Computed values

PBE0-D3(BJ)//ωB97X-D3(BJ) gives the gas-phase dissociative electron attachment e⁻ + Al(acac)3 → Al(acac)2 + acac⁻ (acac: acetylacetonato) (remark: not checked against measurements) a thermodynamic threshold (T = 0 K) of 1.61 eV.
ωB97M-V//ωB97X-D3(BJ) predicts that the gas-phase dissociative electron attachment e⁻ + Hf(NMe2)(OH)3 → Hf(NMe2)(OH)2 + OH⁻ (remark: not checked against measurements) has a thermodynamic threshold (T = 0 K) of 3.95 eV.
r2SCAN-D4//ωB97X-D3(BJ) predicts that the gas-phase dissociative ionization e⁻ + SnMe(NMe2)2 → SnMe(NMe2)⁺ + NMe2 + 2 e⁻ (remark: not checked against measurements) has a thermodynamic threshold (T = 0 K) of 8.35 eV.
PBE0-D3(BJ)//ωB97X-D3(BJ) gives the gas-phase dissociative ionization e⁻ + GeH3(OSiMe3) → GeH3⁺ + OSiMe3 + 2 e⁻ (remark: not checked against measurements) a thermodynamic threshold (T = 0 K) of 12.26 eV.
ωB97M-V//ωB97X-D3(BJ) gives the gas-phase dissociative electron attachment e⁻ + BMe(NMe2)2 → BMe(NMe2) + NMe2⁻ (remark: not checked against measurements) a thermodynamic threshold (T = 0 K) of 4.24 eV.
PBE0-D3(BJ)//ωB97X-D3(BJ) gives the gas-phase reaction e + WF$_{3}$(NH$_{2}$) → NH$_{2}$⁺ + WF$_{3}$ + 2e (remark: not checked against measurements; a ground state's spin is unsure) a thermodynamic threshold (T = 0 K) of 14.64 eV.
PBE0-D3(BJ)//ωB97X-D3(BJ) gives the gas-phase DEA channel Zr(OH) + e⁻ → Zr⁻ + OH (remark: not checked against measurements; an atom's spin-orbit lowering may be too small) a thermodynamic threshold (T = 0 K) of 4.54 eV.
PBE0-D3(BJ)//ωB97X-D3(BJ) predicts that the gas-phase dissociative ionization e⁻ + SiH(NSi2H6) → Si(NSi2H6) + H⁺ + 2 e⁻ (remark: not checked against measurements) has a thermodynamic threshold (T = 0 K) of 16.67 eV.
r2SCAN-D4//ωB97X-D3(BJ) gives the electron-induced dipolar dissociation of gaseous BHCl$_{2}$ into H⁻ and BCl$_{2}$⁺ (remark: not checked against measurements) a thermodynamic threshold (T = 0 K) of 11.01 eV.
PBE0-D3(BJ)//ωB97X-D3(BJ) predicts that the gas-phase dissociative ionization e⁻ + PH(NHMe)2 → PH(NHMe)⁺ + NHMe + 2 e⁻ (remark: not checked against measurements) has a thermodynamic threshold (T = 0 K) of 10.09 eV.
PBE0-D3(BJ)//ωB97X-D3(BJ) gives the gas-phase ion-pair formation e⁻ + PhCHO → Ph⁻ + HCO⁺ + e⁻ (parent molecule: benzaldehyde) (remark: not checked against measurements) a thermodynamic threshold (T = 0 K) of 11.66 eV.
PBE0-D3(BJ)//ωB97X-D3(BJ) predicts that the electron-induced dipolar dissociation of gaseous SeF$_{3}$ into F⁻ and SeF$_{2}$⁺ (remark: not checked against measurements) has a thermodynamic threshold (T = 0 K) of 9.30 eV.